Computed values

We ran r2SCAN+SOC on ordered Ta2Mo0.5W2.5 (P4/mmm) and found that its cell volume per atom is 17 A^3/atom.
When SrBe2PAs (I4mm) is calculated with PET-OMAD-S (machine-learned potential), the cell volume per atom is 17 A^3/atom.
When Co3Rh (Pm-3m) is calculated with PET-OMat-S (machine-learned potential), the cell volume per atom is 12 A^3/atom.
When PdFeOTe (P4/nmm) (at 4.5 GPa) is calculated with r²SCAN (remark: doubtful: this method may have relaxed the cell to another structure than the given one), the cell volume per atom is 16 A^3/atom.
We ran LDA on Mo3S4SeTe (Cm) (at 2 GPa) and found that its cell volume per atom is 18 A^3/atom.
When Zn4In3HgAl4 (I4mm) is calculated with PET-OMAD-S (machine-learned potential), the cell volume per atom is 19 A^3/atom.
We ran HSE on BaLa2SnO6 (R3) and found that its cell volume per atom is 17 A^3/atom.
We ran HSE on CuCoP (P4/nmm) and found that its cell volume per atom is 12 A^3/atom.